Simulation summary

[DFT (PBEsol)] ScAlN2 (R-3m, No. 166), P = 8 GPa: static dielectric constant = 28.5
[DFT (PBEsol)] Na2ThP2 (P-3m1, No. 164), under uniaxial strain of +3% in the [0001] direction: static dielectric constant = 22.1
[r2SCAN meta-GGA] ZnSe (P42/mnm, No. 136): static dielectric constant = 8.9; vs experimental value: ZnSe (F-43m): static permittivity 9.1 (unclamped)
[r2SCAN meta-GGA] LuAlB2O6 (R-3, No. 148): static dielectric constant = 10.6
[r2SCAN meta-GGA] ZnLa2SiO6 (R-3, No. 148): static dielectric constant = 27.3
[r2SCAN meta-GGA] Ga2Al3As5 (R3m, No. 160), P = 4 GPa: static dielectric constant = 10.9
[r2SCAN meta-GGA] Co4P4SeS3 (R3), +2.4% biaxial strain in the (10-10) plane, other dimensions held: static dielectric constant = 21.6
[DFT (PBEsol)] K2In2Si3GeO12 (P1, No. 1): static dielectric constant = 7.7
[r2SCAN meta-GGA] LiF (P63/mmc, No. 194): static dielectric constant = 6.0; vs experimental value: LiF (NaCl structure, Fm-3m): static permittivity 9.3 (single crystal, 298 K)
[DFT (PBEsol)] YMoN3 (Ama2, No. 40), -0.75% biaxial strain parallel to (010): static dielectric constant = 24.5
[r2SCAN meta-GGA] KInCl3 (R3, No. 146): static dielectric constant = 9.6
[DFT (PBEsol)] La2Sn2S3OCl2 (Pm): static dielectric constant = 12.1
[r2SCAN meta-GGA] KGaH4 (F-43m, No. 216): static dielectric constant = 6.2
[r2SCAN meta-GGA] Li2TlSbO4 (I-42m, No. 121): static dielectric constant = 12.4
[DFT (PBEsol)] CuAg2C3N3S3 (Cm, No. 8), +3.6% biaxial strain parallel to (001): static dielectric constant = 6.5
[DFT (PBEsol)] Sr2Si2AsP3 (C2, No. 5) (remark: doubtful): static dielectric constant = 17.5
[r2SCAN meta-GGA] GaPOS3 (P1, No. 1), under uniaxial strain of +1.2% in the [001] direction: static dielectric constant = 7.1
[DFT (PBEsol)] NaAgF6 (R-3, No. 148), ε = +2% along [1-100], all other strain components zero: static dielectric constant = 4.6
[r2SCAN meta-GGA] AlGaSb2O8 (P2), -1% biaxial strain in the (001) plane: static dielectric constant = 11.3
[r2SCAN meta-GGA] BaAl2O4 (Ama2, No. 40), +2% biaxial strain parallel to (001): static dielectric constant = 11.6
[DFT (PBEsol)] Ca3AsBrCl2 (P4/mmm): static dielectric constant = 11.5
[r2SCAN meta-GGA] Cs3La3S3Te2Se (Cm, No. 8): static dielectric constant = 12.6
[DFT (PBEsol)] IrSbTe (Pca21, No. 29) (remark: doubtful): static dielectric constant = 26.9
[r2SCAN meta-GGA] AgCuAl2O4 (P-6m2), -3.6% biaxial strain in the (0001) plane: static dielectric constant = 10.0